Computed values

DFT-r2SCAN gives ScZrFeRh (P4mm, tetragonal) a (ρλ)_max (worst transport axis) of 22.5 ×10⁻¹⁶ Ω m².
r2SCAN+rVV10 gives Y5Pd2Te2 (Cmce) a (ρλ)_max (worst transport axis) of 44.8 ×10⁻¹⁶ Ω m².
DFT-r2SCAN predicts that Ca3Hg2In (P4/mmm, tetragonal) has a (ρλ)_max (worst transport axis) of 16.8 ×10⁻¹⁶ Ω m².
DFT-r2SCAN gives Ti3CTe (Cmcm) a (ρλ)_max (worst transport axis) of 43.1 ×10⁻¹⁶ Ω m².
r2SCAN+rVV10 gives Rb2CrSe3 (Cmcm, orthorhombic) a (ρλ)_max (worst transport axis) of 187 ×10⁻¹⁶ Ω m² and a degree of transport spin polarisation of 100 %.
DFT-r2SCAN predicts that Mg2RhIrO6 (R3, rhombohedral) has a (ρλ)_max (worst transport axis) of 47.2 ×10⁻¹⁶ Ω m² and a degree of transport spin polarisation of -100 %.
DFT-r2SCAN gives Ba2AgZn (Amm2, orthorhombic) a (ρλ)_max (worst transport axis) of 32.9 ×10⁻¹⁶ Ω m².
r2SCAN+rVV10 predicts that Ba2Pd3AuBi4 (P-4m2, tetragonal) has a (ρλ)_max (worst transport axis) of 36.8 ×10⁻¹⁶ Ω m².
DFT-r2SCAN predicts that Ti5Ru6Sn (Immm) has a (ρλ)_max (worst transport axis) of 104 ×10⁻¹⁶ Ω m².
DFT-r2SCAN gives SrTaNbIr2 (I-4m2, tetragonal) a (ρλ)_max (worst transport axis) of 24.1 ×10⁻¹⁶ Ω m².
DFT-r2SCAN gives YMg4Ni2 (P42/mnm) a (ρλ)_max (worst transport axis) of 17.6 ×10⁻¹⁶ Ω m².
DFT-r2SCAN predicts that ThIrSi3 (I4mm, tetragonal) has a (ρλ)_max (worst transport axis) of 29.4 ×10⁻¹⁶ Ω m².
DFT-r2SCAN gives Ta2Cr3B4 (P21/c, monoclinic) a (ρλ)_max (worst transport axis) of 17.1 ×10⁻¹⁶ Ω m².
DFT-r2SCAN gives CaAg3Al2 (Cmmm, orthorhombic) a (ρλ)_max (worst transport axis) of 17.5 ×10⁻¹⁶ Ω m².
DFT-r2SCAN gives VCrFe2 (Cmm2) a (ρλ)_max (worst transport axis) of 49.5 ×10⁻¹⁶ Ω m².
DFT-r2SCAN predicts that Sc3AgGa5 (P-62m, hexagonal) has a (ρλ)_max (worst transport axis) of 22.3 ×10⁻¹⁶ Ω m².
DFT-r2SCAN predicts that Zn2Ga2Bi (I4/mmm, tetragonal) has a (ρλ)_max (worst transport axis) of 17.0 ×10⁻¹⁶ Ω m².
DFT-r2SCAN gives Sr4IrGa3 (Pmm2, orthorhombic) a (ρλ)_max (worst transport axis) of 42.2 ×10⁻¹⁶ Ω m².
DFT-r2SCAN gives CaRu2B2 (I4/mmm, tetragonal) a (ρλ)_max (worst transport axis) of 67.2 ×10⁻¹⁶ Ω m².
DFT-r2SCAN gives YScZn (P63/mmc, hexagonal) a (ρλ)_max (worst transport axis) of 103 ×10⁻¹⁶ Ω m².
DFT-r2SCAN gives Sc6RhBi2 (P-62m) a (ρλ)_max (worst transport axis) of 63.8 ×10⁻¹⁶ Ω m² and a degree of transport spin polarisation of 53 %.
r2SCAN+rVV10 gives K8PbTe6 (I-42m) a (ρλ)_max (worst transport axis) of 175 ×10⁻¹⁶ Ω m².
DFT-r2SCAN predicts that Fe2IrPt6 (Fmmm, orthorhombic) has a (ρλ)_max (worst transport axis) of 16.0 ×10⁻¹⁶ Ω m².
DFT-r2SCAN predicts that Ba3Pt2Cu (Pnma, orthorhombic) has a (ρλ)_max (worst transport axis) of 43.0 ×10⁻¹⁶ Ω m².